| Crystal | Case | Method | Remark | Result |
|---|---|---|---|---|
| *CH3NC + *O → *CH2NC + *OH on Mo(110) | - | r2SCAN+rVV10//rev-vdW-DF2 | not checked against measurements | reaction energy (each species adsorbed separately) 1.14 eV |
| clean ruthenium (0001) surface | reaction Ru(EtCp)(NC4H4) → C11H12NRu* + H* (by C-H scission; Ru(EtCp)(NC4H4) = (ethylcyclopentadienyl)(pyrrolyl)ruthenium) at a full inhibitor layer of bis(dimethylamino)dimethylsilane (bound by SiMe2(NMe2)2 → SiC6H17N2* + ½ H2; 1.9 per nm²), supercell area of 1.57 nm² | rev-vdW-DF2//r2SCAN+rVV10 | not checked against measurements | reaction energy (from the separated reactants to the adsorbed products) 0.37 eV |
| OH-terminated amorphous SiO2 (4.1 OH nm⁻²) | reaction Si(nBu)(OH)3 → C4H11O3Si* + H* (by O-H scission, opening one of the surface's Si-O bonds; Si(nBu)(OH)3 = butyltrihydroxysilane), supercell area of 1.45 nm² | HSE06-D3(BJ)//r2SCAN+rVV10 | not checked against measurements; one patch of a glass that a learned potential made; the slab has a lower form | reaction energy (from the separated reactants to the adsorbed products, with the surface annealed) -1.81 eV |